With RPBE//r2SCAN+rVV10, we obtain for the reaction MoCl4* + H2 → MoHCl3* + HCl on TiN(111), with a full layer of O in the places of the next N, and H on one O in three, carrying the product of O-H* + MoCl5 → O-MoCl4* + HCl (lateral cell area: 0.93 nm²) (remark: not checked against measurements; the precursor's own reaction is doubtful) a reaction energy (from the separated reactants to the separated products) of 0.80 eV. With rev-vdW-DF2, we obtain for the reaction Ir(CH2CHCH2)(CO)3* + O* → Ir(CO)3* + CH2CH(CH2)O* on Ir(111) (remark: this method puts whole depositions too far uphill; a bond is so stretched that an adsorbate may be little more than its pieces; a ligand is bound by another atom than usual) a reaction energy (each species adsorbed separately) of -0.04 eV. Calculations on the elementary step CCHCCHCH(C)O* + O* → CCHCCCH(C)O* + OH* on Ru(10-15) with rev-vdW-DF2 (remark: not checked against measurements) yield a reaction energy (each species adsorbed separately) of 0.48 eV. Calculations on MoO(CH3)F3* dissociation into MoOF3* and CH3* on Mo(110) with r2SCAN+rVV10//rev-vdW-DF2 (remark: this method puts whole depositions too far uphill) yield a reaction energy (each species adsorbed separately) of -0.68 eV. Calculations on the reaction O-[C4H12NSi]* + MoCl5 → O-MoCl4* + [C4H12NSi]Cl at a full inhibitor layer of bis(dimethylamino)dimethylsilane (bound by SiMe2(NMe2)2 + H* → SiC4H12N* + C2H7N; 1.8 per nm²) on amorphous Al2O3 with 7.2 OH per 100 Å² of surface (lateral cell area: 1.11 nm²) with optB88-vdW//r2SCAN+rVV10 (remark: not checked against measurements; one patch of a glass that a learned potential made; other bonds change too; the slab has a lower form) yield a reaction energy (from the separated reactants to the adsorbed products) of -1.28 eV and a reaction energy (from the separated reactants to the separated products) of -0.70 eV. Calculations on the reaction Mo((CH3)3CN)2(N(CH3)2)2* → Mo((CH3)3CN)(N(CH3)2)2* + (CH3)3CN* on Si-terminated tetragonal MoSi2(112) with r2SCAN+rVV10//rev-vdW-DF2 (remark: this method puts whole depositions too far uphill) yield a reaction energy (each species adsorbed separately) of -1.94 eV. With RPBE//rev-vdW-DF2, we obtain for the bond scission of adsorbed POF3 that gives PF2O* and F* on rhodium (211) (remark: not checked against measurements) a reaction energy (each species adsorbed separately) of -0.90 eV. Calculations on the ligand-elimination step W(CH3)* + H* → W* + CH4* on W(110) with optB88-vdW//rev-vdW-DF2 (remark: this method puts whole depositions too far uphill) yield a reaction energy (each species adsorbed separately) of 0.44 eV. Calculations on the reaction O-H* + Ru(PhEt)(Et-chd) → O-Ru(PhEt)(Et-chd·H)* (Ru(PhEt)(Et-chd) = (1-ethyl-1,4-cyclohexadiene)(ethylbenzene)ruthenium) at a full inhibitor layer of (dimethylamino)trimethylsilane (bound by SiMe3(NMe2) + H* → SiC3H9* + C2H7N; 2.8 per nm²) on amorphous SiO2 with 4.1 OH per 100 Å² of surface (lateral cell area: 1.45 nm²) with r2SCAN+rVV10 (remark: not checked against measurements; a spectator ligand has slipped on or left its metal; one patch of a glass that a learned potential made; the slab has a lower form) yield a reaction energy (from the separated reactants to the adsorbed products) of 2.08 eV. With RPBE//rev-vdW-DF2, we obtain for SiHOCH(CH3)2* → CH3CH(CH3)O* + SiH* on Si-terminated C54-TiSi2(111) (remark: not checked against measurements) a reaction energy (each species adsorbed separately) of 0.45 eV. With HSE06-D3(BJ)//r2SCAN+rVV10, we obtain for the reaction O-H* + MoO2Cl2 → O-MoO2Cl* + HCl at a full inhibitor layer of trimethoxy(propyl)silane (bound by Si(nPr)(OMe)3 + H* → SiC5H13O2* + CH4O; 2.5 per nm²), less one molecule per cell, on amorphous HfO2 with 6.7 OH per 100 Å² of surface (lateral cell area: 1.19 nm²) (remark: not checked against measurements; one patch of a glass that a learned potential made) a reaction energy (from the separated reactants to the adsorbed products) of -1.26 eV. With rev-vdW-DF2, we obtain for Mo(HBr)(NH2)Br3_ads → Mo(NH2)Br3_ads + HBr_ads on Mo2N(001) (β phase, Mo/N surface termination) (remark: this method puts whole depositions too far uphill) a reaction energy (each species adsorbed separately) of -0.18 eV. Calculations on the reaction BH3(g) → BH2* + H* (dissociative adsorption) at the two atoms of one dimer (bare Si and bare Si) on otherwise bromine-terminated Si(001) 2x1 surface (2.36 nm² slab cell) with HSE06-D3(BJ)//r2SCAN+rVV10 (remark: not checked against measurements) yield a reaction energy (from the separated reactants to the product) of -2.28 eV. Calculations on the reaction cyclo[CH(SiH)CHCHCHCH]* → cyclo[CH(Si)CHCHCHCH]* + H* on Si-terminated MnP-type RhSi(011) (axes b < a < c) with r2SCAN+rVV10//rev-vdW-DF2 (remark: not checked against measurements) yield a reaction energy (each species adsorbed separately) of 0.37 eV. Calculations on the reaction CH2NH* → CH2* + NH* on Ni/Si-terminated NiSi(111) with rev-vdW-DF2 (remark: not checked against measurements) yield a reaction energy (each species adsorbed separately) of -0.30 eV. Calculations on CH3C(CH)O* dissociation to CH3CCH* + O* on the CoAl(110) surface exposing both Al and Co with r2SCAN+rVV10//rev-vdW-DF2 (remark: not checked against measurements; the slab's lower magnetic state isn't used) yield a reaction energy (each species adsorbed separately) of -1.38 eV.